DFT results

LDA gives CoCdZn4O6 in R3 a largest on-site spin moment of 2.457 μ_B. SevenNet-0 (machine-learned potential) gives Ca2PbBr6 (calcium lead bromide) in P-3m1 a lowest q = 0 optical phonon frequency ν_opt (minus sign if imaginary) of 29.09 cm^-1. PBE gives cassiterite (tin dioxide) (+1.5% biaxial strain parallel to (001)) (remark: without LO-TO splitting) a top zone-centre optical mode of 682 cm^-1. As measured, unstrained SnO2 (rutile, P42/mnm) has a highest zone-centre phonon of 776 cm⁻¹ (B2g Raman). rigid-ion Morse (force field) predicts that MgZnO2 in Pmm2 (Pmm2 order) has a total-energy difference E − E(ordered Pm) of 0.452 meV/atom. PBEsol predicts that Sc3AlN4 (scandium aluminum nitride) in P-43m (+1.5% uniaxial deformation along [110]) (remark: without LO-TO splitting) has a top zone-centre optical mode of 627 cm^-1. PET-MAD-S 1.6 (machine-learned potential) gives PbCuPF in P4/mmm a heat of formation of -0.67 eV per atom. PBE gives a sheet of SnSSe (-1.6% biaxial strain in its plane) (remark: doubtful) a VBM depth below vacuum of 6.42 eV. LDA predicts that VSe2 in P-3m1 (remark: not the ground state) has a density of electronic states g(E) within roughly 0.2 eV on either side of the Fermi level of 0.750 states/eV per atom, an average Fermi velocity of 3.268 10⁵ m/s, a largest on-site spin moment of 0.000 μ_B and a spin polarization around the Fermi energy of 1.74 %. PBE+D3(BJ) predicts that W4S3Se5 in Cm has a unit-cell parameter a of 25.74 Å, a lattice constant b of 3.233 Å, a c lattice constant of 5.592 Å, a calculated density of 8.951 g/cc, a mean nearest-neighbor separation of 2.459 Å and a conventional unit cell angle β of 102.2 °. GFN1-xTB (tight binding) gives B2NP in P-3m1 (pressurized to 3 GPa) an average volume per atom of 9.7 A^3/atom. LDA predicts that TaNbO5 (tantalum niobium oxide) in Pm (pressurized to 8 GPa) has a calculated band-gap energy of 2.52 eV. MACE-MPA-0 (machine-learned potential) predicts that ZnGeN2 (zinc germanium nitride) in P21/c has a heat of formation of -0.19 eV per atom. PBE+D3(BJ) predicts that WMoS3Se in P3m1 has an average volume per atom of 17.9 A^3/atom. GFN1-xTB (tight binding) gives Sn5Ge5Si2 in Cm a G_Hill of 23.62 GPa and a modulus of elasticity (Hill average) of 63.26 GPa. PBEsol gives PbSn2 intermetallic in P2 (remark: doubtful) a density of electronic states g(E) within roughly 0.4 eV on either side of the Fermi level of 0.475 states/eV per atom. GLLB-SC predicts that 3R-MoSSe in R3m (+1% biaxial strain in the (0001) plane) has a CBM effective mass of 0.62 m0. r2SCAN predicts that Hf3VN4 (hafnium vanadium nitride) in Pm-3m (using the Hf3TiN4 cell parameters) has a spin polarization around the Fermi energy of -2.98 %. SevenNet-0 (machine-learned potential) gives Ga5Al2PAs6 in R3m an average volume per atom of 23.2 A^3/atom. PET-MAD-S 1.6 (machine-learned potential) predicts that zinc-blende InP in F-43m (+2.4% shear strain between [110] and [001]) has a total energy per atom referenced to zero strain of 1.944 meV/atom and a τ_shear of 1.002 GPa. PBEsol gives ZrTa2C3 (zirconium tantalum carbide) in Cmcm a heat of formation of -0.77 eV per atom. PET-OMat-S (machine-learned potential) gives Na2NiCl4 (sodium nickel chloride) in I41/amd an average volume per atom of 23.9 A^3/atom. PBEsol gives LuNbO4 (lutetium niobate) in P-4m2 a harmonic average of the effective mass of holes over crystal directions of 1.431 m0. PBE+D3 predicts that CdZnO2 (cadmium zinc oxide) in P3m1 has an average volume per atom of 14.4 A^3/atom. MACE-MPA-0 (machine-learned potential) gives In2AlAs2P in P3m1 (pressurized to 3 GPa) an average volume per atom of 25.3 A^3/atom.